Calculated properties

In_Hf near the a-HfO2/a-InGaZn4O7 interface, 0.6 Å from interface 2 in a-HfO2, coordinated by 7 O / DFT-HSE06 (remark: one site in one model; a metastable level; not converged with the cell's size; this method missed its lab check) / thermodynamic transition level ε(0/-1) relative to the valence band maximum of amorphous InGaZn4O7: 0.99 eV / Ec − E(0/-1), amorphous InGaZn4O7: 1.48 eV / thermodynamic transition level ε(0/-1) relative to the valence band maximum of amorphous HfO2: 0.99 eV / Ec − E(0/-1), amorphous HfO2: 4.56 eV
initially bare anatase TiO2(001), after adsorbing 5.5 HBr per nm², removal of one surface atom as H2O(g), 1.28 nm² cell / HSE06//r2SCAN+rVV10 (remark: not checked against measurements; a rebuilt layer, which a real surface needn't reach; an upper bound; the starting surface has a lower form) / ΔE_rem (minimum over sites found, any ligands supplied by the surface): 0.75 eV
decomposition of SiH2I2* to SiH2I* + I* on Ru/Si-terminated RuSi(110) in the CsCl structure type, preloaded with 12.3 O/nm², A = 0.97 nm² / harmonic transition-state theory on r2SCAN+rVV10//rev-vdW-DF2 (remark: the same calculation in rev-vdW-DF2 missed its lab check on clean surfaces' barriers; the surface itself rearranges; the layer rearranges into a lower form than its reference; it may split as it lands; the layer has a lower arrangement that the search missed; counts from the reactant's rearranged layer; the search may have missed a lower arrangement of the layer; may include a further rebuilding of the surface) / log10 kf(200 °C) in s⁻¹: -2.4 / log10 kf(300 °C) in s⁻¹: 0.3 / log10 kf(400 °C) in s⁻¹: 2.2
zinc-blende ZnSe (space group F-43m), Ge on Zn's site, charge +2, no free-carrier scattering, 1e20 defects/cm³ / PBEsol (partly with r2SCAN force constants) + T-matrix and Boltzmann transport (remark: the same calculation in r2SCAN missed its lab check on dopants that give free carriers; the defect's scattering is probably a little low; the change in the bonds probably reaches beyond the atoms calculated) / κph at T = 200 K: 23.1 W/m·K / κph at T = 400 K: 11.3 W/m·K / κph at T = 600 K: 7.14 W/m·K
amorphous mixed oxide of indium, gallium and zinc in the atomic proportions 3:1:1, O atom (bonded to 3 In and 1 Zn; 3.40 Å from the defect) at an O vacancy with one H 4.0 Å away (charge -1; as H on metal; the missing O was bonded to 2 In and 2 Zn; the metals nearest to the vacant site are Ga at 1.6 Å, In at 1.6 Å, Zn at 2.1 Å, Ga at 3.2 Å and Zn at 3.4 Å) / DFT-r2SCAN (remark: not checked against measurements; a learned potential made the glass; it may ionize in a larger cell; metals trap two of the electrons, and in HSE06 such forms are almost never as stable as charge +1; without the cell's charged background, about 0.2 eV higher per unit of positive charge; with the core hole its sign may differ) / initial-state contribution to the O 1s binding energy shift from the average over O atoms in the defect-free film: -0.58 eV / initial-state ΔBE(O 1s) vs. the same atom without the defect: -0.26 eV
an intermediate of the gas-phase ligand exchange CuI + AlH(CH3)2 → CuH + Al(CH3)2I, singlet, with both the old and the new bonds / ωB97X-D3(BJ) / Al–I distance (bond formed in the reaction): 2.77 Å / bond order (Mayer) of the Al–I bond formed on going from reactants to products: 0.49
β-Ga2O3 (space group C2/m), Li on Ga's site next to Ti on Ga's site, charge -1, on the Ga site with 6 O at 1.94 to 2.07 Å / DFT-r2SCAN (remark: such values missed their lab check) / initial-state O 1s core-level shift ΔEB with respect to the perfect crystal for the atom at 1.3 Å from the defect centre: -0.13 eV / initial-state O 1s core-level shift ΔEB with respect to the perfect crystal for the atom at 1.5 Å from the defect centre: -0.63 eV / initial-state O 1s core-level shift ΔEB with respect to the perfect crystal for the atom at 2.4 Å from the defect centre: -1.26 eV / initial-state ΔEB(O 1s), defective minus perfect crystal, for a single atom 2.5 Å from the defect centre (lower signed value of 2 site types there): -1.03 eV / initial-state chemical shift of the oxygen 1s binding energy, referenced to the perfect lattice, for the atom with the higher value of 2 distinct kinds lying 2.5 Å from the centre of the defect: 0.04 eV / initial-state O 1s core-level shift ΔEB with respect to the perfect crystal for the atom at 2.6 Å from the defect centre: -0.28 eV
heavily carbon-doped BP (F-43m, 1.3×10²¹ dopant atoms/cm³ on 3.12% of the boron sites), periodic neutral impurities, r2SCAN lattice of the undoped host, spin-orbit coupling neglected / TASK on r2SCAN geometries (remark: not checked against measurements) / n/ND: 1